DFT results

| compound | case | theory | remark | total energy relative to the AbA BaB configuration [meV per unit cell] |
|---|---|---|---|---|
| bilayer of H-MoSTe (S-Mo-Te from the bottom) on H-MoSTe (Te-Mo-S from the bottom) in AbA CbC stacking | sites lettered from the bottom, anions in capitals | HSE06-D3(BJ) on r2SCAN+rVV10 geometries | not checked against measurements; sensitive to the layer spacing, which this method didn't relax | -19.46 |